We ran r2SCAN+U on monoclinic Cr$_2$VO$_6$ (C2/m) and found that its highest magnetic moment on any atom is 2.14 μ_B, its volume magnetization μ$_{0M}$ is 0.67 T, its modulus of the electron spin polarization P(E$_F$) is 100 % and its E(lowest non-FM order) − E(FM) is 18.5 meV per magnetic atom.